{"compound": "Si dangling bond (backed by two Ge and one O) with added Br near the interface of HfO2/SiO2 on Si0.75Ge0.25(001) strained to Si", "system": "0.4 Å deep in Si0.75Ge0.25 from interface 4, the bottom (001) face of Si0.75Ge0.25 in contact with SiO2", "method": "hybrid DFT (HSE06)", "remark": "one site in one model; shallow levels aren't counted; a lower structure may be missing", "stable charge state q for E_F anywhere in the Si0.75Ge0.25 band gap [e]": 0.00}